formula, space group, functional, energy of formation [eV per atom]
Zr24RuW7N48, Cm, r2SCAN meta-GGA, -1.37
BaMgSe2 (barium magnesium selenide), Pnma, r2SCAN meta-GGA, -1.92